First-principles data

compound  case  functional  remark  change in apparent activation energy relative to the clean surface, both measured from the gas phase [eV]
reaction Co(Me-amd)2* → Co(CH3NC(CH3)NCH2)(Me-amd)* + H* on Co/Si-terminated CoSi(100) precovered with 2.6 N(CH3)2 per nm²  1.56 nm² cell, Me-amd: N,N'-dimethylacetamidinate  optB88-vdW//rev-vdW-DF2  the same calculation in rev-vdW-DF2 missed its lab check on clean surfaces' barriers; the clean surface was searched harder than the layer; it binds differently on the clean surface  2.37